{"formula": "cesium potassium tungsten sulfide (CsKWS4)", "sg": "Pnma", "xc": "HSE06+D3", "formation energy [eV per atom]": -1.07}